GaInPd2ScLa in P2/m, 1 + 1 superlattice by PBEsol → density of states within about 0.4 eV of the Fermi energy 0.685 states/eV per atom
YAuCd in P4/mmm by LAK → density of states within about 0.4 eV of the Fermi energy 0.402 states/eV per atom
Ti2CoSb in P21/m by BEEF-vdW → density of states within about 0.4 eV of the Fermi energy 0.880 states/eV per atom
RhCo4 in I4/m by PBEsol → density of states within about 0.4 eV of the Fermi energy 1.333 states/eV per atom, spin polarisation in the vicinity of the Fermi level -37.31 %, largest local magnetic moment (spin contribution) 1.706 μB
SrCaIr2O6 in C2/m, 2 + 2 superlattice by r2SCAN → density of states within about 0.4 eV of the Fermi energy 0.317 states/eV per atom, spin polarisation in the vicinity of the Fermi level -32.81 %, largest local magnetic moment (spin contribution) 0.502 μB
AlPdTcTi in F-43m by mBEEF (remark: doubtful: the average over energy may be far from the value at the Fermi level itself, and can even change the other way) → density of states within about 0.4 eV of the Fermi energy 0.199 states/eV per atom
WC-type ruthenium monoboride by TPSS → density of states within about 0.4 eV of the Fermi energy 0.306 states/eV per atom
Ni2Co2Nb3Ta in Cm, 2 + 2 superlattice by PBEsol → density of states within about 0.4 eV of the Fermi energy 0.874 states/eV per atom
Sr2CdNBi in P4/mmm by PBEsol → density of states within about 0.4 eV of the Fermi energy 0.200 states/eV per atom
Ni2Co2Ir in P4/m, 1 + 1 superlattice by PBEsol → density of states within about 0.4 eV of the Fermi energy 1.450 states/eV per atom, spin polarisation in the vicinity of the Fermi level -22.44 %, largest local magnetic moment (spin contribution) 1.524 μB
ZnRhIrTa in I-4m2 by OFR2 → density of states within about 0.4 eV of the Fermi energy 0.301 states/eV per atom
AgCuRh2Zr8 in Pmmm, 1 + 1 superlattice by WC → density of states within about 0.4 eV of the Fermi energy 0.688 states/eV per atom
Cu6CrHf in P4/mmm, 1 + 1 superlattice by LDA → density of states within about 0.4 eV of the Fermi energy 0.741 states/eV per atom, spin polarisation in the vicinity of the Fermi level -4.74 %, largest local magnetic moment (spin contribution) 3.124 μB
LiPd4In in F-43m by vdW-DF → density of states within about 0.4 eV of the Fermi energy 0.595 states/eV per atom
Ti2Ge in I4/mcm by r2SCAN-L (remark: doubtful: the average over energy may be far from the value at the Fermi level itself, and can even change the other way) → density of states within about 0.4 eV of the Fermi energy 0.642 states/eV per atom
CsKTlGaPb2 in Pmm2, 1 + 1 superlattice by PBEsol → density of states within about 0.4 eV of the Fermi energy 0.340 states/eV per atom
InPtCoMg in P4/mmm, 1 + 1 superlattice by LDA → density of states within about 0.4 eV of the Fermi energy 0.648 states/eV per atom
SnNi2La2SiN2 in P2_1/m, 2 + 2 superlattice by PBEsol → density of states within about 0.4 eV of the Fermi energy 0.427 states/eV per atom
YPtPdIn in P63mc by TPSS → density of states within about 0.4 eV of the Fermi energy 0.534 states/eV per atom
Zn2Sc3Y3N2 in R-3m, 1 + 1 superlattice by rSCAN → density of states within about 0.4 eV of the Fermi energy 0.729 states/eV per atom
A15 Mo3Si in Pm-3n by LDA → density of states within about 0.4 eV of the Fermi energy 0.489 states/eV per atom
A15 SnV3 by r2SCAN → density of states within about 0.4 eV of the Fermi energy 1.275 states/eV per atom
BiIn4Au4Sb in P-3m1, 1 + 1 superlattice by revTPSS → density of states within about 0.4 eV of the Fermi energy 0.411 states/eV per atom
PbSnIr2 in P-6m2 by MS2 → density of states within about 0.4 eV of the Fermi energy 0.468 states/eV per atom